Computed values

Crystal & Symmetry & Functional & Result \\
\hline
Ba₆Sn₂N & P2₁/c, #14 & r²SCAN & electron mass (at 7° from the normal to the ab plane) 0.20 m_e; electron mass (along b) 0.46 m_e; electron mass (at 7° from a) 0.59 m_e \\
C13H12ClNO3S & P-1 & r2SCAN+rVV10 & electron mass (at 8° from [011]) 10 m_e; electron mass (at 15° from [01−1]) 12 m_e \\
AgCuAsO₄ & I-4, #82 & r²SCAN & electron mass (in the ab plane) 6.8 m_e; electron mass (along c) 8.9 m_e \\
cobalt pyrophosphate & P-1, #2 & r2SCAN+U & electron mass (at 8° from the normal to the bc plane) 20 m_e; electron mass (at 18° from c) 27 m_e \\
Mg₃SnSe₄ & I-42m, #121 & r2SCAN+rVV10 & electron mass (in the ab plane) 0.46 m_e; electron mass (along c) 1.2 m_e \\
LiFe₃Cl₈ & C2/m, #12 & r2SCAN+U+rVV10 & electron mass (along a) 7.9 m_e; electron mass (along b) 17 m_e \\
RbK₄CuO₂Se & P4/mmm, #123 & r2SCAN+rVV10 & electron mass (in the ab plane) 1.4 m_e; electron mass (along c) 1.0 m_e \\
SbP₅O₁₅ & P2₁/m, #11 & r2SCAN+rVV10 & electron mass (along a) 0.54 m_e; electron mass (along b) 0.69 m_e; electron mass (normal to the ab plane) 16 m_e \\
Ca₂ZrSi₄O₁₂ & P2₁/m, #11 & r²SCAN & electron mass (along b) 2.9 m_e; electron mass (at 13° from the normal to the ab plane) 2.9 m_e; electron mass (at 13° from a) 4.2 m_e \\
Ac3CmZr4O14 & R-3m & r²SCAN & electron mass (in the ab plane) 0.87 m_e; electron mass (along c) 1.0 m_e \\
RbKIn₂Cl₈ & I-4, #82 & r2SCAN+rVV10 & electron mass (in the ab plane) 0.59 m_e; electron mass (along c) 0.70 m_e \\
KNiBr₃ & Pnma, #62 & r2SCAN+U+rVV10 & electron mass (along b) 2.6 m_e \\